First-principles data

r2SCAN+rVV10 predicts that Hf<sub>0.5</sub>Zr<sub>0.5</sub>O<sub>2</sub> in the polar orthorhombic Pca2_1 phase ((001) layer biaxially strained by +2%, one Hf<sub>16</sub>Zr<sub>16</sub>O<sub>64</sub> quasirandom cell, no configurational averaging) has a volume per cation of 34.45 Å3, an average anion off-centring along the polar direction, relative to the fluorite sites of 0.265 Å and an average in-plane stress (positive = tensile, negative = compressive) of 8.5 GPa.
harmonic transition-state theory on RPBE//rev-vdW-DF2 gives the reaction Si(CH3)3(N(C(CH3)(NCH(CH3)2))(CH(CH3)2))* → iPr-amd* + Si(CH3)3* on Cu(111) (iPr-amd: N,N'-diisopropylacetamidinate) (remark: the surface itself rearranges) a log10(k<sub>rev</sub>/s⁻¹) at 300 °C, per site at unit coverages of -7.5 and a base-10 logarithm of the reactive sticking coefficient at 300 °C of -35.3.